Simulation summary

[r2SCAN+rVV10] wurtzite GaN with 4.17% In on the cation sublattice, fully relaxed, single Ga46In2N48 SQS (remark: not checked against measurements): static permittivity perpendicular to c (at fixed strain) = 9.69, static permittivity along c (at fixed strain) = 10.70
[r2SCAN on r2SCAN+rVV10 geometries] (111)-oriented TiN with O on every N site of the next growth layer and H attached to one of every three such O atoms, surface O atom (bonded to 3 Ti; 0.1 Å below the adsorbate-free surface's top heavy atom) beside reacted NH2 (turned into NH3 (with H from the slab, with no bond to the surface)), surface coverage 1.08 nm⁻² (remark: an idealized termination; other products may be lower): Bader charge of O (ground state) = -1.19 e, Bader charge of O (with the core hole, counting its charge) = -0.79 e
[HSE06-D3(BJ)//r2SCAN+rVV10] amorphous SiO2 with 4.1 OH/nm², reaction O-[C4H12NSi]* + Hf(OiPr)4 → O-Hf(OiPr)3* + [C4H12NSi]OiPr (Hf(OiPr)4 = tetraisopropoxohafnium) at a full inhibitor layer of bis(dimethylamino)dimethylsilane (bound by SiMe2(NMe2)2 + H* → SiC4H12N* + C2H7N; 2.1 per nm²), less one molecule per cell,, 1.45 nm² of surface per supercell (remark: not checked against measurements; an unconfirmed saddle; one patch of a glass that a learned potential made; the reference layer relaxed to a lower form; the slab has a lower form): transition-state energy (relative to the separated reactants) = 0.57 eV
[DFT-PBEsol] In-Lu co-doped wurtzite AlN with 4.17% In and 4.17% Lu on the cation sites, fully relaxed, single Al44In2Lu2N48 SQS: longitudinal sound speed along c at open circuit = 9.53 km/s